First-principles data

At the r2SCAN+rVV10 level, SrLaY2NiBi3S (space group R3m) shows a total magnetic moment per atom of 0.0 μB/atom.

At the DFT-r2SCAN level, CrPaO5 (space group Pbcm) shows a total magnetic moment per atom of 0.0 μB/atom.

According to DFT-PBEsol, NaSr6O6(O2) (space group P21/m) (remark: the magnetic order is undecided) has a total magnetic moment per atom of 0.1 μB/atom.

According to DFT-r2SCAN, Ca2Ag3AuZr2O8 (space group P2) has a total magnetic moment per atom of 0.0 μB/atom.

At the SCAN level, Li3Mg2Zn2NbS8 (space group P-4) shows a total magnetic moment per atom of 0.0 μB/atom.

At the r2SCAN+rVV10 level, Mg5In6O8(PO4)4 (space group C2/m) shows a total magnetic moment per atom of 0.0 μB/atom.

At the r2SCAN+rVV10 level, AgGa7Se8 (space group P-3m1) shows a total magnetic moment per atom of 0.0 μB/atom.

According to DFT-r2SCAN, BaPt5 (space group P6/mmm) has a total magnetic moment per atom of 0.0 μB/atom.

At the DFT-r2SCAN level, Li2ZnF4 (space group P4122) shows a total magnetic moment per atom of 0.0 μB/atom.

According to DFT-r2SCAN, Sc3Cu2Ga (space group Fd-3m) has a total magnetic moment per atom of 0.0 μB/atom.

At the DFT-r2SCAN level, CoSc10AlTa2Nb10O48 (space group P1) shows a total magnetic moment per atom of 0.0 μB/atom.

At the r2SCAN+D4 level, HfSiTe (space group P4/nmm) shows a total magnetic moment per atom of 0.0 μB/atom.

At the HSE06+D3 level, CdAl2S4 (space group Pnma) shows a total magnetic moment per atom of 0.0 μB/atom.

According to r2SCAN+rVV10, Sr3MgCdAs2Se2 (space group R3m) has a total magnetic moment per atom of 0.0 μB/atom.

According to DFT-r2SCAN, Be4Si3BC3N (space group P3m1) has a total magnetic moment per atom of 0.0 μB/atom.

At the r2SCAN+rVV10 level, Cu3Al5As2Se6 (space group I-43m) shows a total magnetic moment per atom of 0.0 μB/atom.

At the DFT-r2SCAN level, ordered Hf0.5Zr3.5Si5Se (space group Amm2) shows a total magnetic moment per atom of 0.0 μB/atom.

At the r2SCAN+rVV10 level, Sc2Te3 (space group P21/m) shows a total magnetic moment per atom of 0.0 μB/atom.

According to HSEsol, Mg2Ti3O8 (space group P4332) has a total magnetic moment per atom of 0.0 μB/atom.

According to DFT-r2SCAN, BeAl2O4 (space group Fd-3m) has a total magnetic moment per atom of 0.0 μB/atom.

According to DFT-HSE06, Mn3Hf(SeO3)8 (space group P-1) (remark: the magnetic order is undecided) has a total magnetic moment per atom of 0.0 μB/atom.

According to r2SCAN+rVV10, LaBO3 (space group R-3c) has a total magnetic moment per atom of 0.0 μB/atom.

At the DFT-r2SCAN level, ScRu3Al2 (space group Cmmm) (remark: the magnetic order is undecided) shows a total magnetic moment per atom of 0.1 μB/atom.

According to r2SCAN+D4, CuGaAlO3(OH) (space group Pmn21) has a total magnetic moment per atom of 0.0 μB/atom.

According to DFT-r2SCAN, Tl2Hf4N3 (space group P-3m1) has a total magnetic moment per atom of 0.0 μB/atom.

At the r2SCAN+rVV10 level, Ta49As6Se17 (space group P1) shows a total magnetic moment per atom of 0.0 μB/atom.

At the DFT-r2SCAN level, Si(CN2)2 (space group P-4n2) shows a total magnetic moment per atom of 0.0 μB/atom.

At the r2SCAN+U level, NiAlCrGeO6 (space group R3) shows a total magnetic moment per atom of 0.1 μB/atom.

According to r2SCAN+rVV10, ErMoO4Cl (space group C2/m) (remark: 4f moments left out) has a total magnetic moment per atom of 0.0 μB/atom.

According to DFT-r2SCAN, CoMn4N4 (space group I4/mmm) (remark: the magnetic order is undecided) has a total magnetic moment per atom of 0.1 μB/atom.

According to DFT-r2SCAN, NiPd3Cu2In2 (space group Fmmm) has a total magnetic moment per atom of 0.0 μB/atom.

According to DFT-r2SCAN, Li2W2O7 (space group P-1) has a total magnetic moment per atom of 0.0 μB/atom.